First-principles data

Q: What does PBEsol on r2SCAN geometries give for an extra Ru atom in hydrogenated amorphous silicon nitride (SiN:H) with 20% H (charge 0, mean over cells' lowest sites) (remark: not checked against measurements; the glass is a bond-switching model; the glass settled further in some cells)?
A: The solution energy with respect to elemental bulk Ru is 1.89 eV and the dissolution energy with respect to a free Ru atom is -5.88 eV.

Task: estimate the PBE0-D3(BJ) result for the gas-phase reaction MoO2(iPr-amd)2 → MoO2(iPr-amd) + iPr-amd (iPr-amd: N,N'-diisopropylacetamidinato) (remark: not checked against measurements).
Answer: bond dissociation enthalpy, ΔH_298 266.8 kJ mol⁻¹ and reaction entropy change at 298 K, 1 bar 252 J/(mol K)

Q: What does HSE06 on r2SCAN geometries give for an O atom (bonded to 3 Ga; 3.50 Å from the defect) at an O vacancy (charge +2; the missing O was bonded to 2 Ga and 1 Zn; nearest metals Zn at 2.2 Å, Ga at 2.3 Å, Ga at 2.6 Å, Zn at 3.3 Å and Zn at 3.5 Å) in amorphous In-Ga-Zn oxide (In:Ga:Zn = 1:2:1) (remark: such values missed their lab check; a learned potential made the glass)?
A: The oxygen-17 quadrupolar coupling C_Q is 6.21 MHz.

Q: What does r2SCAN give for a Ga atom (bonded to 4 O at 1.83 to 1.90 Å) (the lower in coupling of 2 such) in amorphous multicomponent oxide with In, Ga and Zn cations in a mole ratio of 1:1:2 (defect-free, melt-quenched sample 5) (remark: such values missed their lab check; a learned potential made the glass)?
A: The ⁷¹Ga quadrupole coupling constant (C_Q) is -13.6 MHz and the η_Q is 0.67.

Task: estimate the rev-vdW-DF2 result for the reaction Co(CH3CH(CH2)CH3)Cl* + H* → CoCl* + CH3CH(CH3)CH3* on Al/Co-terminated CoAl(110).
Answer: Co-C bond length in the transition state (breaking bond) 2.00 angstrom, C-H bond length in the transition state (forming bond) 1.69 angstrom, transition-state imaginary-mode wavenumber with immobile slab atoms, sign dropped 664 cm⁻¹, net Bader charge of the adsorbate at the transition state -0.76 e and ZPE(TS) − ZPE(reactant state) 0.02 eV

Task: estimate the HSE06 ΔSCF on r2SCAN geometries result for Wᵢ in sapphire (aluminum oxide) (charge 0, atom: O with 4 Al at 1.85 to 2.21 Å and 1 W at 2.20 Å, 2.2 Å from the defect) (remark: such values missed their lab check).
Answer: binding-energy shift of the O 1s photoemission peak from its position in the defect-free material -0.33 eV

Q: What does r2SCAN+rVV10 give for the etch step *TaCl + *Cl → TaCl2(g) (the Ta is an adatom, and takes Cl from the terrace) on Ta(110) with a terrace Cl coverage of 3.3 nm⁻² (1.23 nm² supercell) (remark: the open-shell product is less sure)?
A: The zero-point energy correction to the reaction energy, products separated is -0.05 eV.

Q: What does DD-PBE0 on HSE06 geometries give for Rh_{Si} in diamond cubic silicon in Fd3̄m (charge 0, spin 1/2, about C3v symmetry, nucleus: Si with 4 Si at 2.35 to 2.36 Å, 7.79 Å from the atom with the most spin, mean of 3 alike) (remark: sensitive to the k-mesh)?
A: The integrated spin magnetization in the atom's Voronoi volume is 0.015 electrons.

Task: estimate the r2SCAN+rVV10 result for a free-standing (010) film of 6 cation layers cut from polar orthorhombic (Pca21) Hf0.5Zr0.5O2 (polar axis c, Hf and Zr in alternate planes, with 1 HF taken up on each face per 27 Å² cell) (remark: not checked against measurements; sensitive to the arrangement of H; the k-mesh can miss a band edge).
Answer: ionisation energy I (mean of top and bottom faces) 8.21 eV, average electron affinity (EA) of the top and bottom surfaces 3.75 eV and computed electronic band gap (counting any surface states) 4.47 eV

Task: estimate the RPBE result for a Ga dangling bond (backed by two As and one O) near the interface of Al2O3 on cation-terminated In0.5Ga0.5As(001) (0.5 Å into the In0.5Ga0.5As from interface 2, the lower cation-terminated (001) face of In0.5Ga0.5As against Al2O3, total charge 0, reaction: Ga• + H2 → Ga-H + H) (remark: one path at one site in one model; the released atom ends up bonded, not free; the end is hardly a minimum; no saddle lies above both ends; not checked against measurements).
Answer: reverse activation energy 0.00 eV

Task: estimate the PBEsol on rescaled r2SCAN geometries (VASP) result for N on P's site at the coherent twin boundary on (111) in InP in F-43m (a rotation twin, charge 0) (remark: not checked against measurements).
Answer: ΔE_seg (site adjacent to the fault plane, nearest position, negative = segregation favored) -0.013 eV

Q: What does r2SCAN give for a Zn atom (bonded to 4 O at 1.91 to 2.12 Å) in melt-quenched amorphous InGaZnO₄ (quench rate 3 K/ps) (defect-free, melt-quenched sample 7) (remark: such values missed their lab check; a learned potential made the glass; the sign means little, as η is near 1)?
A: The ⁶⁷Zn NQCC (C_Q) is 22.7 MHz and the η_Q is 0.94.

Task: estimate the rev-vdW-DF2 result for Ti(CH3CH(CH3)O) adsorbed on Si/Ti-terminated C54-TiSi2(131) (axes a < b < c).
Answer: shortest Ti–Si bond length between adsorbate and surface 2.32 angstrom, shortest adsorbate-surface Ti-Ti bond length 2.93 angstrom, shortest O–Ti bond length between adsorbate and surface 2.02 angstrom, C–C bond distance in the adsorbate 1.52 angstrom, Ti–O bond length in the adsorbate 1.99 angstrom and C–O bond length in the adsorbate 1.45 angstrom

Q: What does r2SCAN ΔSCF on r2SCAN+rVV10 geometries give for a C atom (bonded to 3 H and Si; C-Si 1.89 Å; one of 2 alike) of intact adsorbed SiMe3(NHSiMe3) on Ru(0001) with a quarter monolayer of atomic oxygen adsorbed at hcp hollows in a (2×2) arrangement (adsorbed at an areal density of 0.99/nm²) (remark: its lab check passed, but had no case like this)?
A: The C 1s core-level binding energy (CLBE, Fermi-level reference, aligned to one measured peak) is 283.52 eV.

Q: What does r2SCAN ΔSCF on r2SCAN+rVV10 geometries give for a surface W atom (bonded to 10 W, and to 2 C and Ru of the adsorbate; 0.1 Å above the adsorbate-free surface's top heavy atom) beside intact adsorbed Ru(EtCp)2 on W(110) (clean surface) (adsorbed at an areal density of 0.88/nm²) (remark: its lab check passed, but had no case like this; partly dissociated, with a bond stretched by over 18%)?
A: The W 4f7/2 core-level binding energy (CLBE, Fermi-level reference, aligned to one measured peak) is 31.41 eV, the W 4f7/2 binding energy shift relative to the substrate peak is 0.02 eV, the initial-state term of ΔE_B(W 4f7/2) relative to the substrate line is 0.17 eV and the relaxation contribution to the W 4f7/2 chemical shift with respect to the substrate peak is -0.15 eV.

Task: estimate the PBE0-D3(BJ) result for the gas-phase reaction In(dmae) → In + dmae (dmae: 2-dimethylaminoethoxo) (remark: not checked against measurements; spin-orbit coupling is treated only roughly).
Answer: bond dissociation enthalpy, ΔH_298 346.3 kJ mol⁻¹ and reaction entropy change at 298 K, 1 bar 135 J/(mol K)